Simulation summary

(010)-oriented Rb2FeO4 surface in Pnma; r²SCAN; E_surf 0.29 J/m2
SrZn2N2 in P-3m1, (01-11) surface; r²SCAN; E_surf 0.94 J/m2
Hf5Sn2 in C2/m, (31-1) surface; r²SCAN; E_surf 1.48 J/m2
(20-21)-oriented NbMnGe surface in P-62m; r²SCAN; E_surf 1.94 J/m2
(221)-oriented double perovskite Ba2CoMoO6 surface; r²SCAN; E_surf 0.94 J/m2
(001)-oriented Sr16InRh7Ta8O48 surface in I4/m; r²SCAN; E_surf 1.37 J/m2
(001)-oriented RbSH surface in P21/m; r²SCAN+rVV10; E_surf 0.18 J/m2
(221)-oriented L12 Mn3Sb surface in Pm-3m; r²SCAN; E_surf 1.05 J/m2
Fe5Ir in Cmmm, (331) surface; r²SCAN; E_surf 2.68 J/m2
(11-20)-oriented Mg8ZnN6 surface in P63/mcm; r²SCAN; E_surf 1.40 J/m2
(100)-oriented ZnInGaO4 surface in C2/m; r²SCAN; E_surf 0.50 J/m2
(131)-oriented CrMnB3 surface in Cmcm, spin-restricted; r²SCAN; E_surf 1.92 J/m2